{"compound": "La4Ti2N4Te3S", "space_group": "Amm2", "method": "r2SCAN", "hole mass (harmonic mean over directions) [m_e]": 0.517, "energy of mixing from La2TiN2S2 and La2TiN2Te2 in the I4/mmm structure [meV/atom]": 14.66}
{"compound": "RbGaF3", "space_group": "P-1", "method": "r2SCAN", "remark": "doubtful", "hole mass (harmonic mean over directions) [m_e]": 5.203}
{"compound": "ScOCl", "space_group": "Pmmn", "system": "2D slab, N = 2 layers", "method": "LDA", "remark": "doubtful", "hole mass (harmonic mean over directions) [m_e]": 0.730}
{"compound": "BaSn2Te3", "space_group": "P-1", "method": "SG4", "hole mass (harmonic mean over directions) [m_e]": 0.157}
{"compound": "Ba2SrSb2", "space_group": "P-3m1", "method": "r2SCAN", "hole mass (harmonic mean over directions) [m_e]": 0.327}
{"compound": "Cs2IBr3F2", "space_group": "I4mm", "method": "r2SCAN", "remark": "doubtful", "hole mass (harmonic mean over directions) [m_e]": 1.894}
{"compound": "K2AuI5", "space_group": "C2/m", "method": "r2SCAN+rVV10", "remark": "doubtful", "hole mass (harmonic mean over directions) [m_e]": 0.238}
{"compound": "WMoS4", "space_group": "Pc", "method": "r2SCAN+D3(BJ)", "hole mass (harmonic mean over directions) [m_e]": 0.679}
{"compound": "Fr2NaLi3P2", "space_group": "Pm", "method": "r2SCAN", "remark": "doubtful", "hole mass (harmonic mean over directions) [m_e]": 0.573}
{"compound": "Ga4Se3S", "space_group": "C2/m", "system": "2D slab, N = 3 layers", "method": "rVV10", "hole mass (harmonic mean over directions) [m_e]": 1.927}
{"compound": "Sb6S4Te5", "space_group": "Cm", "system": "sheet, 2 layers", "method": "r2SCAN+rVV10+SOC", "hole mass (harmonic mean over directions) [m_e]": 1.765}
{"compound": "ZrSe2", "space_group": "P63mc", "system": "2D slab, N = 4 layers", "method": "TASK", "hole mass (harmonic mean over directions) [m_e]": 0.228}
{"compound": "Ga2AlBAs4", "space_group": "Cm", "method": "LDA", "hole mass (harmonic mean over directions) [m_e]": 0.132}
{"compound": "Sb2OSSe", "space_group": "C2/m", "method": "rev-vdW-DF2", "remark": "doubtful", "hole mass (harmonic mean over directions) [m_e]": 0.477}
{"compound": "NiPtO3", "space_group": "R-3", "method": "PBEsol", "remark": "not the ground state", "hole mass (harmonic mean over directions) [m_e]": 1.366, "shear modulus (Hill average) [GPa]": 73.70, "Young's modulus (Hill average) [GPa]": 198.0, "elastic constant C11 [GPa]": 332.7, "elastic constant C12 [GPa]": 174.1, "elastic constant C13 [GPa]": 164.9}
{"compound": "Pb4Cd2O4BrCl3", "space_group": "P1", "method": "LDA", "hole mass (harmonic mean over directions) [m_e]": 1.213}
{"compound": "K2CdGeSe4", "space_group": "I-42m", "method": "r2SCAN", "hole mass (harmonic mean over directions) [m_e]": 0.947}
{"compound": "Ga2Al2PSbAs2", "space_group": "Pm", "method": "GAM", "remark": "doubtful", "hole mass (harmonic mean over directions) [m_e]": 0.348}
{"compound": "Pb5GeSe6", "space_group": "P-62m", "method": "HSE06", "hole mass (harmonic mean over directions) [m_e]": 0.162}
{"compound": "GaAlSe3", "space_group": "C2/m", "method": "vdW-DF-C09", "hole mass (harmonic mean over directions) [m_e]": 1.183}
{"compound": "RbTeS2", "space_group": "P1", "method": "optB88-vdW", "remark": "doubtful", "hole mass (harmonic mean over directions) [m_e]": 0.949}
{"compound": "BaCuSbSe3", "space_group": "P21/m", "method": "PBEsol", "remark": "doubtful", "hole mass (harmonic mean over directions) [m_e]": 1.247}
{"compound": "InGa2P3", "space_group": "C2/m", "method": "PBEsol", "hole mass (harmonic mean over directions) [m_e]": 0.202}
{"compound": "Mg2BiSbN4", "space_group": "Pmn21", "method": "PBEsol", "remark": "doubtful", "hole mass (harmonic mean over directions) [m_e]": 0.880}